Computed values

Calculations on cubic Sr₂ZrTaO₆ (space group Fm3̄m, cubic) with HSE12s yield a computed bandgap energy of 0.0 eV.
With LDA, we obtain for hexagonal BaRh₃Sn₂ (space group P6/mmm, hexagonal) (-2% biaxial strain in the (11-20) plane) a computed bandgap energy of 0.0 eV.